{"formula": "the aqueous reaction H2O + Sc(OH)2(NHScF2(H2O))(H2O) → Sc(OH)2(NH2)(H2O) + ScF2(OH)(H2O)", "case": "undissociated molecules at 1 mol/L in pure water, no explicit solvent", "xc": "LC-ωPBE-D3(BJ)/SMD//B3LYP-D4", "remark": "checked against only a few measurements", "Gibbs free energy of reaction at 25 °C [kJ mol⁻¹]": -48.1}
{"formula": "reaction H₂O + Si(OH)₃(OSi(OSiH₃)₃) → Si(OH)₄ + Si(OH)(OSiH₃)₃ in aqueous solution", "case": "undissociated molecules at 1 mol/L in pure water, no explicit solvent", "xc": "PBE0-D3(BJ)/SMD//B3LYP-D4", "remark": "checked against only a few measurements", "Gibbs free energy of reaction at 25 °C [kJ mol⁻¹]": 4.4}
{"formula": "SiH₂F(SiH₃) + S(O)₂(OH)(OOH) → SiH₂F(OSiH₃) + H₂SO₄ (in water)", "case": "undissociated molecules at 1 mol/L in pure water, no explicit solvent", "xc": "PBE0-D3(BJ)/SMD//B3LYP-D4", "remark": "checked against only a few measurements", "Gibbs free energy of reaction at 25 °C [kJ mol⁻¹]": -531.3}
{"formula": "the aqueous reaction Cl2 + SiH(OSiH3)3 → HCl + SiCl(OSiH3)3", "case": "undissociated molecules at 1 mol/L in pure water, no explicit solvent", "xc": "DLPNO-CCSD(T)/CBS//B3LYP-D4 plus ωB97M-V/SMD solvation", "remark": "checked against only a few measurements", "Gibbs free energy of reaction at 25 °C [kJ mol⁻¹]": -288.5}
{"formula": "H₂O₂ + SiF(OH)₃ → H₂O + SiF(OH)₂(OOH) (in water)", "case": "undissociated molecules at 1 mol/L in pure water, no explicit solvent", "xc": "ωB97M-V/C-PCM//B3LYP-D4", "remark": "checked against only a few measurements", "Gibbs free energy of reaction at 25 °C [kJ mol⁻¹]": 29.5}
{"formula": "S(O)₂(OH)(OOH) + Ge(OH)₃(SiH₃) → H₂SO₄ + Ge(OH)₃(OSiH₃) (in water)", "case": "undissociated molecules at 1 mol/L in pure water, no explicit solvent", "xc": "PBE0-D3(BJ)/SMD//B3LYP-D4", "remark": "checked against only a few measurements", "Gibbs free energy of reaction at 25 °C [kJ mol⁻¹]": -447.0}
{"formula": "HOCl + SiH(SiH₃)(OSiH₃)₂ → HCl + SiH(OSiH₃)₃ (in water)", "case": "undissociated molecules at 1 mol/L in pure water, no explicit solvent", "xc": "PBE0-D3(BJ)/SMD//B3LYP-D4", "remark": "checked against only a few measurements", "Gibbs free energy of reaction at 25 °C [kJ mol⁻¹]": -442.1}
{"formula": "reaction HF + Si(OH)₃(Ge(GeH₃)₃) → SiF(OH)₃ + GeH(GeH₃)₃ in aqueous solution", "case": "undissociated molecules at 1 mol/L in pure water, no explicit solvent", "xc": "ωB97M-V/C-PCM//B3LYP-D4", "remark": "checked against only a few measurements", "Gibbs free energy of reaction at 25 °C [kJ mol⁻¹]": -139.8}
{"formula": "the aqueous reaction HF + Al(OH)2(NH2)(H2O) → NH3 + AlF(OH)2(H2O)", "case": "undissociated molecules at 1 mol/L in pure water, no explicit solvent", "xc": "DLPNO-CCSD(T)/CBS//B3LYP-D4 plus ωB97M-V/SMD solvation", "remark": "checked against only a few measurements; the continuum hydrates HF too weakly", "Gibbs free energy of reaction at 25 °C [kJ mol⁻¹]": -31.8}
{"formula": "Br₂ + Cd(OH)(SeH)(H₂O)₂ → CdBr(OH)(H₂O)₂ + SeHBr (in water)", "case": "undissociated molecules at 1 mol/L in pure water, no explicit solvent", "xc": "DLPNO-CCSD(T)/CBS//B3LYP-D4 plus ωB97M-V/SMD solvation", "remark": "checked against only a few measurements", "Gibbs free energy of reaction at 25 °C [kJ mol⁻¹]": -111.7}
{"formula": "the aqueous reaction HF + SiH2(NH2)(SiH3) → SiH2F(NH2) + SiH4", "case": "undissociated molecules at 1 mol/L in pure water, no explicit solvent", "xc": "PBE0-D3(BJ)/SMD//B3LYP-D4", "remark": "checked against only a few measurements; the continuum hydrates HF too weakly", "Gibbs free energy of reaction at 25 °C [kJ mol⁻¹]": -132.1}
{"formula": "the aqueous reaction SiH(CH3)3 + HF → SiF(CH3)3 + H2", "case": "undissociated molecules at 1 mol/L in pure water, no explicit solvent", "xc": "ωB97M-V/SMD//B3LYP-D4", "remark": "checked against only a few measurements; the continuum hydrates HF too weakly", "Gibbs free energy of reaction at 25 °C [kJ mol⁻¹]": -122.8, "reaction electronic energy [kJ mol⁻¹]": -117.8}
{"formula": "aqueous reaction H10F2N4Si4 (SMILES F[Si]1(F)N[SiH2]N[SiH2]N[SiH2]N1) + H2O → SiF2(OH)(NHSiH2NHSiH2NHSiH2NH2)", "case": "undissociated molecules at 1 mol/L in pure water, no explicit solvent", "xc": "PBE0-D3(BJ)/SMD//B3LYP-D4", "remark": "checked against only a few measurements", "Gibbs free energy of reaction at 25 °C [kJ mol⁻¹]": -22.9}
{"formula": "HF + Ge(GeH₃)₃(OGeH₃) → GeF(GeH₃)₃ + GeH₃(OH) (in water)", "case": "undissociated molecules at 1 mol/L in pure water, no explicit solvent", "xc": "PBE0-D3(BJ)/SMD//B3LYP-D4", "remark": "checked against only a few measurements; the continuum hydrates HF too weakly", "Gibbs free energy of reaction at 25 °C [kJ mol⁻¹]": -34.3}
{"formula": "SiH₂(NH₂)(SiH₃) + H₂O₂ → SiH₂(NH₂)(OSiH₃) + H₂O (in water)", "case": "undissociated molecules at 1 mol/L in pure water, no explicit solvent", "xc": "ωB97M-V/C-PCM//B3LYP-D4", "remark": "checked against only a few measurements", "Gibbs free energy of reaction at 25 °C [kJ mol⁻¹]": -536.7}
{"formula": "S(O)₂(OH)(OOH) + SiH₂(OH)(SiH₃) → H₂SO₄ + SiH₂(OH)(OSiH₃) (in water)", "case": "undissociated molecules at 1 mol/L in pure water, no explicit solvent", "xc": "PBE0-D3(BJ)/SMD//B3LYP-D4", "remark": "checked against only a few measurements", "Gibbs free energy of reaction at 25 °C [kJ mol⁻¹]": -532.5}
{"formula": "the aqueous reaction HBr + Cd(OH)(SH)(H2O)2 → H2S + CdBr(OH)(H2O)2", "case": "undissociated molecules at 1 mol/L in pure water, no explicit solvent", "xc": "LC-ωPBE-D3(BJ)/SMD//B3LYP-D4", "remark": "checked against only a few measurements", "Gibbs free energy of reaction at 25 °C [kJ mol⁻¹]": -65.6}
{"formula": "aqueous reaction HOCl + H16OSi10 (SMILES O[Si]12[SiH2][SiH]3[SiH2][SiH]([SiH2][SiH]([SiH2]3)[SiH2]1)[SiH2]2) → HCl + H16O2Si10 (SMILES O[Si]12O[SiH2][SiH]3[SiH2][SiH]([SiH2][SiH]([SiH2]3)[SiH2]1)[SiH2]2)", "case": "undissociated molecules at 1 mol/L in pure water, no explicit solvent", "xc": "DLPNO-CCSD(T)/CBS//B3LYP-D4 plus ωB97M-V/SMD solvation", "remark": "checked against only a few measurements", "Gibbs free energy of reaction at 25 °C [kJ mol⁻¹]": -414.2}
{"formula": "the aqueous reaction H2O + SiH2(OH)(SiH3) → SiH(OH)2(SiH3) + H2", "case": "undissociated molecules at 1 mol/L in pure water, no explicit solvent", "xc": "LC-ωPBE-D3(BJ)/SMD//B3LYP-D4", "remark": "checked against only a few measurements", "Gibbs free energy of reaction at 25 °C [kJ mol⁻¹]": -74.2}
{"formula": "HCl + ZrF₃(NH₂) → NH₃ + ZrF₃Cl (in water)", "case": "undissociated molecules at 1 mol/L in pure water, no explicit solvent", "xc": "r2SCAN-D4/SMD//B3LYP-D4", "remark": "checked against only a few measurements", "Gibbs free energy of reaction at 25 °C [kJ mol⁻¹]": -90.4}
{"formula": "SiH₃(CH₃) + HF → SiH₂F(CH₃) + H₂ (in water)", "case": "undissociated molecules at 1 mol/L in pure water, no explicit solvent", "xc": "LC-ωPBE-D3(BJ)/SMD//B3LYP-D4", "remark": "checked against only a few measurements; the continuum hydrates HF too weakly", "Gibbs free energy of reaction at 25 °C [kJ mol⁻¹]": -97.0}
{"formula": "the aqueous reaction Br2 + AlCl2(SbH2)(H2O) → SbH2Br + AlBrCl2(H2O)", "case": "undissociated molecules at 1 mol/L in pure water, no explicit solvent", "xc": "ωB97M-V/SMD//B3LYP-D4", "remark": "checked against only a few measurements", "Gibbs free energy of reaction at 25 °C [kJ mol⁻¹]": -296.6, "reaction electronic energy [kJ mol⁻¹]": -294.6}
{"formula": "aqueous reaction H2F2O2Si2 (SMILES F[Si]1(F)O[SiH2]O1) + H3PO4 → SiF2(OSiH2OH)(OP(O)(OH)2)", "case": "undissociated molecules at 1 mol/L in pure water, no explicit solvent", "xc": "DLPNO-CCSD(T)/CBS//B3LYP-D4 plus ωB97M-V/SMD solvation", "remark": "checked against only a few measurements", "Gibbs free energy of reaction at 25 °C [kJ mol⁻¹]": -95.0}
{"formula": "reaction H₂O₂ + Al(NH₂)₂(NH₃)(NHAl(NH₂)₂(NH₃)) → Al(NH₂)₂(NH₃)(OOH) + Al(NH₂)₃(NH₃) in aqueous solution", "case": "undissociated molecules at 1 mol/L in pure water, no explicit solvent", "xc": "PBE0-D3(BJ)/SMD//B3LYP-D4", "remark": "checked against only a few measurements", "Gibbs free energy of reaction at 25 °C [kJ mol⁻¹]": -35.7}
{"formula": "aqueous reaction H2O + H16GeO2Si9 (SMILES [OH][Ge]1([OH])[SiH]2[SiH2][SiH]3[SiH2][SiH]([SiH2]2)[SiH2][SiH]1[SiH2]3) → H18GeO3Si9 (SMILES [OH][Ge]([OH])([OH])[SiH]1[SiH2][SiH]2[SiH2][SiH2][SiH2][SiH]([SiH2]2)[SiH2]1)", "case": "undissociated molecules at 1 mol/L in pure water, no explicit solvent", "xc": "r2SCAN-D4/SMD//B3LYP-D4", "remark": "checked against only a few measurements", "Gibbs free energy of reaction at 25 °C [kJ mol⁻¹]": 5.4}
{"formula": "aqueous reaction SiF3(N(CH3)2) + H3PO4 → CH3(NHCH3) + SiF3(OP(O)(OH)2)", "case": "undissociated molecules at 1 mol/L in pure water, no explicit solvent", "xc": "ωB97M-V/SMD//B3LYP-D4", "remark": "checked against only a few measurements", "Gibbs free energy of reaction at 25 °C [kJ mol⁻¹]": -23.5, "reaction electronic energy [kJ mol⁻¹]": -26.9}
{"formula": "H₂O₂ + Ge(GeH₃)(OGeH₃)₃ → H₂O + Ge(OGeH₃)₄ (in water)", "case": "undissociated molecules at 1 mol/L in pure water, no explicit solvent", "xc": "ωB97M-V/SMD//B3LYP-D4", "remark": "checked against only a few measurements", "Gibbs free energy of reaction at 25 °C [kJ mol⁻¹]": -367.7, "reaction electronic energy [kJ mol⁻¹]": -380.4}
{"formula": "the aqueous reaction H5FO9Si6 (SMILES F[Si]12O[SiH]3O[SiH]4O[SiH](O3)O[SiH](O[SiH](O4)O1)O2) + H3PO4 → H8FO13PSi6 (SMILES O=P(O)(O)O[Si]1(F)O[SiH]2O[SiH]3O[SiH](O)O[SiH](O3)O[SiH](O2)O1)", "case": "undissociated molecules at 1 mol/L in pure water, no explicit solvent", "xc": "LC-ωPBE-D3(BJ)/SMD//B3LYP-D4", "remark": "checked against only a few measurements", "Gibbs free energy of reaction at 25 °C [kJ mol⁻¹]": 24.2}
{"formula": "aqueous reaction Si(OH)2(NHSiH3)(OP(O)(OH)2) + H2O2 → SiH3(NH2) + Si(OH)2(OOH)(OP(O)(OH)2)", "case": "undissociated molecules at 1 mol/L in pure water, no explicit solvent", "xc": "DLPNO-CCSD(T)/CBS//B3LYP-D4 plus ωB97M-V/SMD solvation", "remark": "checked against only a few measurements", "Gibbs free energy of reaction at 25 °C [kJ mol⁻¹]": -10.9}
{"formula": "the aqueous reaction HCl + HfF3(NH2) → NH3 + HfF3Cl", "case": "undissociated molecules at 1 mol/L in pure water, no explicit solvent", "xc": "DLPNO-CCSD(T)/CBS//B3LYP-D4 plus ωB97M-V/SMD solvation", "remark": "checked against only a few measurements", "Gibbs free energy of reaction at 25 °C [kJ mol⁻¹]": -86.8}
{"formula": "the aqueous reaction H2O2 + [Si(OH)3(OB(OH)3)]⁻ → Si(OH)3(OOH) + [B(OH)4]⁻", "case": "undissociated molecules at 1 mol/L in pure water, no explicit solvent", "xc": "ωB97M-V/C-PCM//B3LYP-D4", "remark": "checked against only a few measurements; continuum solvation is poor at so high a charge", "Gibbs free energy of reaction at 25 °C [kJ mol⁻¹]": 42.5}
{"formula": "H₂O₂ + Ge(GeH₃)₂(OGeH₃)₂ → H₂O + Ge(GeH₃)(OGeH₃)₃ (in water)", "case": "undissociated molecules at 1 mol/L in pure water, no explicit solvent", "xc": "ωB97M-V/C-PCM//B3LYP-D4", "remark": "checked against only a few measurements", "Gibbs free energy of reaction at 25 °C [kJ mol⁻¹]": -378.9}